## Al4Ga2N3P3 (Cm), neutral point defect V(N) (site 2 of 3), supercell size: 24 atoms, reference: pure elements
r2SCAN+D3(BJ) results
ΔEf: 3.9 eV

## AuGa6Ru5 (Immm), (001) face, 6.4 Å thin film
r2SCAN+rVV10+SOC results
WF: 4.9 eV

## Al2CaPdPt (P4/nmm), neutral point defect Al(Pt), supercell size: 40 atoms, reference: pure elements
OFR2 results
remark: doubtful: it includes the strain energy of another functional's geometry
ΔEf: 2.4 eV

## H6PNO4 (I-42d), Ge substituting for P, 1 in 4
mBEEF results
net spin magnetization integrated over the cell: 1 μB

## LaYAsSb (R3m)
TASK results
N(E) within ~0.4 eV of EF: 0.052 states/eV per atom

## InGa3P3Sb (Pmm2), As substituting for Sb, 1 in 4
r2SCANh results
computed largest eigenvalue gap in the neighborhood of the Fermi level: 0.996 eV
computed energy of the lowest unoccupied state relative to the highest occupied state: 0.996 eV

## Cd2Se5Zn3 (R3m), (11-20) face, 4.1 Å thin film
r2SCAN+D3(BJ)-ATM results
surface energy per unit area: 0.4 J m⁻²

## AgNiSe3, (010) thin film, ca. 12 Å thick, in the ordered crystal's own setting, outermost Se sites occupied by S
HSE06 hybrid DFT results
computed Eg: 0.0 eV

## AuBi2Te (R-3m), (11-20) face, 4.2 Å thin film
SOGGA results
surface energy per unit area: 0.4 J m⁻²

## LaYAgCu (F-43m), (110) surface, 12.7 Å film
r2SCAN+SOC results
computed Eg: 0.0 eV

## In3Se4 (R-3m), point defect S(Se) (3-fold site), 1 in every 16 substituted
HSE06+D3(BJ) results
energy of substitution: -0.2 eV

## Al2As5B2In (Cm), (010) face, 3.8 Å thin film
HSE06 hybrid DFT results
computed Eg: 2.0 eV

## Ga6AlAs7 (I-4m2), S substituting for As (site 4 of 4), 1 in 14
HSE06 hybrid DFT results
energy of substitution: 0.6 eV

## MgPd9Zr2 (P4/mmm)
r2SCAN-L results
N(E) within ~0.4 eV of EF: 0.498 states/eV per atom

## Sc3Ru2Al (P4/mmm)
rev-vdW-DF2 results
N(E) within ~0.2 eV of EF: 0.515 states/eV per atom

## AuLaSSrTe2 (Cmcm), neutral point defect La(Au), supercell size: 36 atoms
DFT (PBEsol) results
remark: doubtful: the moment doesn't fit the electron count, so bands are partly filled on this k-mesh
computed largest eigenvalue gap in the neighborhood of the Fermi level: 0.819 eV
computed energy of the lowest unoccupied state relative to the highest occupied state: 0.000 eV

## rhombohedral molybdenum diboride, point defect Ni(Mo), 1 in every 8 substituted
PBEsol+DMFT results
largest persistent d-electron local moment in the paramagnet: 0.115 μB
largest instantaneous d-shell magnetic moment: 1.723 μB

## triiron aluminide (Fm-3m), point defect Ag(Fe) (next to 8 Fe), 1 in every 24 substituted
r2SCAN meta-GGA results
energy of substitution: 1.7 eV

## HgGeSe (P21/m), (100) surface, 7.9 Å film
SCAN+rVV10 results
ionization energy: 4.8 eV

## Al8CuRh2 (C2/m), (010) face, 20.4 Å thin film
r2SCAN meta-GGA results
surface energy per unit area: 1.1 J m⁻²

## zinc germanate (R-3), point defect Bi(Ge), 1 in every 6 substituted
r2SCAN+D3(BJ)-ATM results
energy of substitution: 3.9 eV

## MoFe2Pt3 (P4/mmm)
HSEsol results
computed Eg: 0.0 eV

## Ir4NiRh4, (110) thin film, ca. 11 Å thick, in the ordered crystal's own setting, outermost Ir sites occupied by Zn
HISS results
computed Eg: 0.0 eV

## ZrFe6Ge6 (P6/mmm)
DFT (PBEsol) results
remark: not the ground state
magnetic moment per atom: 0.6 μB/atom